Computed values

- cubic Ba₂MgCl₆ (Fm-3m): r²SCAN+rVV10 mean atomic volume 24.9 Å³ per atom
- rhombohedral CsCrH₂F₂ (R3m): r²SCAN+rVV10 (remark: the magnetic order is undecided) magnetization M 0.17 μB per atom